Simulation summary

compound, space group, method, result
tetragonal AlNi9Sc2, P4/mmm, DFT (r2SCAN), "Drude plasma energy ħΩ_p 3.22 eV; vF,rms 2.63 ×10⁵ m/s; ρ0 × λ 15.7 ×10⁻¹⁶ Ω m²; minimum unscreened plasma frequency 2.85 eV; maximum plasma frequency 3.39 eV; resistivity–mean free path product along the best axis 14.2 ×10⁻¹⁶ Ω m²"
orthorhombic W13Nb3, Amm2, DFT (r2SCAN), volume-normalized absorption cross section of a small nanosphere in water (400–700 nm) 11 μm²/μm³; volume-normalized absorption cross section of a small nanosphere in water (700–1350 nm) 4.4 μm²/μm³
tetragonal VRb2Cl4F, P4/mmm, r2SCAN+U+rVV10, critical temperature for antiferromagnetic order 7.1 K; MFA critical temperature Tc 29 K; Curie–Weiss θ -29 K; magnon bandwidth 7.6 meV; maximum magnon velocity v_max 4.5 km/s
hexagonal Ga2CuZr6, P-62m, DFT (r2SCAN), ε2 at 3 eV excluding the intraband (Drude) term 12; ε2 at 5 eV excluding the intraband (Drude) term 9.6
hexagonal VTiGeC, P6_3mc, DFT (r2SCAN), ε2 at 0.5 eV excluding the intraband (Drude) term 25; ε2 at 0.75 eV excluding the intraband (Drude) term 42; ε2 at 1 eV excluding the intraband (Drude) term 48; ε2 at 1.25 eV excluding the intraband (Drude) term 23; ε2 at 1.5 eV excluding the intraband (Drude) term 16; ε2 at 2 eV excluding the intraband (Drude) term 17
monoclinic C6H7N3, P2_1/c, r2SCAN+rVV10, effective mass of electrons along the ab-plane normal 0.89 m_0; electron effective mass along a 5.1 m_0
orthorhombic NpTlLiSe3, Cmcm, r2SCAN+rVV10, lithium electric field gradient (Vzz) -0.067 ×10²¹ V/m²; asymmetry parameter of the electric field gradient at Li 0.46; Li quadrupolar coupling constant CQ (absolute value) 0.065 MHz; max. NQR freq. (Li) 0.034 MHz; thallium electric field gradient (Vzz) 4.13 ×10²¹ V/m²; asymmetry parameter of the electric field gradient at Tl 0.43
orthorhombic AuBaF, Cmcm, r2SCAN+rVV10, CIE 1976 lightness 64; a* value -1; colour coordinate b* -8; chroma (C*ab) 8
triclinic Pb4Rb2O7, P-1, r2SCAN shifted to the HSE06 gap, long-wavelength index of refraction 2.12; high-frequency dielectric constant ε∞ 4.50; real refractive index (589 nm) 2.31; Δn(λ → ∞) 0.065; optical birefringence at 589 nm 0.137; energy at which direct absorption first reaches 1 per micrometre 2.05 eV
Ba2Ca3Pd2, C2/m, DFT (r2SCAN), barium electric field gradient (Vzz) -5.61 ×10²¹ V/m²; asymmetry parameter of the electric field gradient at Ba 0.45; Ba quadrupolar coupling constant CQ (absolute value) 32.0 MHz; max. NQR freq. (Ba) 16.5 MHz; palladium electric field gradient (Vzz) 4.60 ×10²¹ V/m²; asymmetry parameter of the electric field gradient at Pd 0.88
hexagonal Ni2Ag3O4, P6_3/mmc, DFT (r2SCAN), CIE 1976 lightness 64; a* value 5; colour coordinate b* -4; chroma (C*ab) 6
monoclinic Pt3Fr2O8, C2/m, DFT (r2SCAN), maximum local spin magnetic moment μ_spin within a sphere 0.22 Bohr magnetons
orthorhombic C12H16CoN2O8, Imm2, r2SCAN+rVV10, N 2p electron count per atom (filled states) 3.2; band center ε_2p − E_VBM of occupied N states -5.35 eV; H 1s electron count per atom (filled states) 0.5; band center ε_1s − E_VBM of occupied H states -7.33 eV; Co 3d electron count per atom (filled states) 7.2; band center ε_3d − E_VBM of occupied Co states -1.83 eV
tetragonal Zn2Ir2Th, P4/mmm, DFT (r2SCAN), CIE 1976 lightness 82; a* value -2; colour coordinate b* 8; chroma (C*ab) 9
hexagonal AuTh2Si3, P-6m2, DFT (r2SCAN), R(450 nm) 50 %; R(550 nm) 56 %; R(633 nm) 56 %; R(650 nm) 56 %
monoclinic Ti4CaSr3O12, C2, hybrid DFT (HSE06), theoretical electronic band gap Eg with SOC included 3.62 eV